{"formula": "V17TmB36", "sg": "Pmmm", "case": "(001) surface", "xc": "r²SCAN", "surface energy [J/m2]": 2.63}
{"formula": "Ti2CH", "sg": "R-3m", "xc": "r²SCAN", "volume [Å³/atom]": 9.9}
{"formula": "Bi2Ga4Co5", "sg": "C2/m", "xc": "r²SCAN", "magnetic moment [μB/atom]": 0.00}
{"formula": "In3AsSe3", "sg": "Pm", "xc": "r2SCAN+rVV10", "volume [Å³/atom]": 29.1}
{"formula": "BiAsO3", "sg": "P21/c", "xc": "an optimally tuned hybrid (PBE-based, with a spin-orbit correction)", "calculated excess of the least direct gap over the band gap, by the optimally tuned hybrid [eV]": 0.32}
{"formula": "Fe2Mn8V9", "sg": "R3", "xc": "r²SCAN", "volume [Å³/atom]": 13.2}
{"formula": "Co3Fe5", "sg": "Im-3m", "xc": "r²SCAN", "bulk modulus [GPa]": 207}
{"formula": "Nb4Ta2CuBa4CsO20", "sg": "Pm", "xc": "r²SCAN", "density [g/cm³]": 6.01, "energy above competing phases [meV/atom]": 38, "cohesive energy [eV/atom]": 6.46}
{"formula": "PtAlSi", "sg": "P42/mmc", "xc": "r²SCAN", "shear modulus [GPa]": 51, "Young's modulus [GPa]": 140}
{"formula": "Ru2SrBa3O9", "sg": "P63/mmc", "xc": "harmonic phonons (r2SCAN, with PBEsol+U's Born charges)", "lowest optical phonon at Γ (negative if imaginary) by r2SCAN [cm⁻¹]": -55, "highest phonon at Γ without the LO shift by r2SCAN [cm⁻¹]": 793, "lowest phonon among the waves that double the cell (negative if imaginary) by r2SCAN [cm⁻¹]": -41, "most imaginary phonon (negative, or 0 if there is none) by r2SCAN [cm⁻¹]": -55, "top of the phonon spectrum by r2SCAN [cm⁻¹]": 793}
{"formula": "Ba2SrB2N4", "sg": "Fd-3m", "case": "(311) surface", "xc": "r²SCAN", "remark": "perhaps lowered by a distortion", "surface energy [J/m2]": 0.92}
{"formula": "sodium metavanadate", "sg": "Cmcm", "xc": "r2SCAN+U+rVV10", "bulk modulus [GPa]": 59}
{"formula": "lanarkite-type dilead molybdate", "case": "(310) surface", "xc": "r²SCAN", "surface energy [J/m2]": 0.35}
{"formula": "Al3FeTa2", "sg": "P63/mmc", "xc": "r2SCAN, from the Fermi surface", "mean plasma frequency [eV]": 2.60}
{"formula": "SnSrAs2", "sg": "I4/mcm", "xc": "r2SCAN+rVV10", "density [g/cm³]": 5.72, "energy above competing phases [meV/atom]": 25, "cohesive energy [eV/atom]": 3.63}
{"formula": "Co2BaB2", "sg": "I4/mmm", "xc": "r²SCAN", "bulk modulus [GPa]": 106}
{"formula": "CdCu2SiTe2Se2", "sg": "Fmm2", "xc": "r2SCAN+rVV10", "formation energy [eV/atom]": -0.31}
{"formula": "Re2W3Ta2Sc2", "sg": "P-3m1", "xc": "r2SCAN+rVV10", "formation energy [eV/atom]": 0.02}
{"formula": "wolframite-type gallium tantalate", "xc": "r²SCAN", "shear modulus [GPa]": 95, "Young's modulus [GPa]": 250}
{"formula": "Al3CsSb2Te2", "sg": "R3m", "xc": "HSE06+D3", "calculated band gap [eV]": 0.00}
{"formula": "ordered Ti3In0.5Ga0.5", "sg": "Pm-3", "case": "(312) surface", "xc": "GGA-PBEsol", "surface energy [J/m2]": 2.11}
{"formula": "GeSi3", "sg": "P-3m1", "case": "(0001) surface", "xc": "r²SCAN", "surface energy [J/m2]": 1.32}
{"formula": "ZnBe2Na3P3", "sg": "P-62m", "xc": "HSE", "calculated band gap [eV]": 1.24}
{"formula": "Cu31LaCa15SrO64", "sg": "P1", "xc": "r2SCAN+U", "volume [Å³/atom]": 11.2}
{"formula": "Al3Ru2", "sg": "I4/mmm", "xc": "r²SCAN", "density [g/cm³]": 6.95, "energy above competing phases [meV/atom]": -20, "cohesive energy [eV/atom]": 5.44, "states at Fermi level [per eV per atom]": 0.23}
{"formula": "CdIn4As4Te", "sg": "C2/m", "xc": "r2SCAN+rVV10", "formation energy [eV/atom]": -0.30}
{"formula": "Ir3MgGe2", "sg": "Pnma", "case": "(001) surface", "xc": "r²SCAN", "remark": "on (001), with the saddle 0.49 eV below the gas", "barrier to splitting gaseous H2O in r2SCAN [eV]": 0.00}
{"formula": "SnPd6La", "sg": "Fm-3m", "xc": "DFT-LDA", "magnetic moment [μB/atom]": 0.00}
{"formula": "Al2BeSeS3", "sg": "Pnma", "xc": "HSE06+D3", "calculated band gap [eV]": 3.18}
{"formula": "ordered Cs0.75K0.25SnP", "sg": "P63mc", "xc": "HSE", "calculated band gap [eV]": 1.10}
{"formula": "orthorhombic strontium zirconate", "sg": "Pnma", "case": "(100) surface", "xc": "the study of adsorption in HSE06+D4 (starting from r2SCAN's structures)", "adsorption energy of H by HSE06+D4 [eV]": 0.82}
{"formula": "GaAu14Mg", "sg": "P4/mmm", "xc": "r²SCAN", "density [g/cm³]": 17.05, "energy above competing phases [meV/atom]": 26, "cohesive energy [eV/atom]": 3.39, "states at Fermi level [per eV per atom]": 0.33}